DFT results

ωB97M-V//ωB97X-D3(BJ) predicts that the gas-phase dissociation SbCl3(NMe3)⁻ → SbCl2(NMe3)⁻ + Cl (remark: not checked against measurements) has a dissociation energy at 0 K of 3.35 eV.
ωB97M-V//ωB97X-D3(BJ) gives the gas-phase dissociation Nb(O)H(OiPr)2⁺ (rearranged) → Nb(O)H(OiPr) + OiPr⁺ (rearranged) (remark: not checked against measurements) a dissociation energy at 0 K of 3.48 eV.
ωB97M-V//ωB97X-D3(BJ) predicts that the gas-phase dissociation BMe3(thf)⁺ → BMe2(thf) + CH3⁺ (thf: tetrahydrofuran) (remark: not checked against measurements) has a dissociation energy at 0 K of 6.09 eV.
ωB97M-V//ωB97X-D3(BJ) predicts that the gas-phase dissociation BMe3(OMe2)⁺ → BMe2(OMe2)⁺ + CH3 (remark: not checked against measurements) has a dissociation energy at 0 K of 0.08 eV.
ωB97M-V//ωB97X-D3(BJ) gives the gas-phase dissociation Si(NH2)(NMe2)3⁺ → Si(NH2)(NMe2)2 + NMe2⁺ (rearranged) (remark: not checked against measurements) a dissociation energy at 0 K of 2.83 eV.
ωB97M-V//ωB97X-D3(BJ) predicts that the gas-phase dissociation Co(acac)(CO)⁻ → Co(CO)⁻ + acac (acac: acetylacetonato) (remark: not checked against measurements; the double hybrid and the other functionals disagree; spin-contaminated) has a dissociation energy at 0 K of 4.48 eV.
ωB97M-V//ωB97X-D3(BJ) predicts that the gas-phase dissociation CoCp(CO)(N2)⁻ (in loosely held pieces) → CoCp(N2)⁻ + CO (remark: not checked against measurements; the double hybrid and the other functionals disagree; spin-contaminated) has a dissociation energy at 0 K of 1.40 eV.
ωB97M-V//ωB97X-D3(BJ) predicts that the gas-phase dissociation Pd(OH)(Me-amd)⁺ → Pd(Me-amd)⁺ + OH (Me-amd: N,N'-dimethylacetamidinato) (remark: not checked against measurements) has a dissociation energy at 0 K of 1.93 eV.
ωB97M-V//ωB97X-D3(BJ) gives the gas-phase dissociation Co(CO)2(NO)(PMe3)⁻ → Co(CO)(NO)(PMe3)⁻ + CO (remark: not checked against measurements; spin-contaminated) a dissociation energy at 0 K of 1.05 eV.
ωB97M-V//ωB97X-D3(BJ) predicts that the gas-phase dissociation Cr(CO)4(CNMe)⁺ → Cr(CO)4⁺ + CNMe (CNMe: methyl isocyanide) (remark: not checked against measurements; far from the other functionals; the double hybrid and the other functionals disagree; a ground state's spin is unsure) has a dissociation energy at 0 K of 1.46 eV.
ωB97M-V//ωB97X-D3(BJ) gives the gas-phase dissociation Cu(dmap)⁺ → Cu + dmap⁺ (rearranged) (dmap: 1-dimethylamino-2-propoxo) (remark: not checked against measurements) a dissociation energy at 0 K of 0.37 eV.
ωB97M-V//ωB97X-D3(BJ) predicts that the gas-phase dissociation AsMe2(OiPr)⁻ → AsMe2 + OiPr⁻ (remark: not checked against measurements; the ion is at best metastable) has a dissociation energy at 0 K of 0.74 eV.